First-principles data

Within an independent-particle absorption spectrum (r²SCAN+rVV10, shifted to G0W0's gap), InGeTe3 (P-31m) is found to have a polarization anisotropy of the absorption onset of 0.11 eV, a maximum theoretical power conversion efficiency (PCE) of a solar absorber layer 500 nm thick of 20.1 %, an absorption coefficient at 1064 nm of 0.00 per μm, a birefringence (λ = 1064 nm) of 0.387, an index of refraction at 1064 nm of 3.61 and a theoretical energy of the absorption threshold above the fundamental gap of 0.49 eV.
Within r2SCAN meta-GGA, Li2MnSn (#216) is found to have a calculated density of 4.43 g cm⁻³ and a cohesive energy (E_coh) of 2.73 eV atom⁻¹.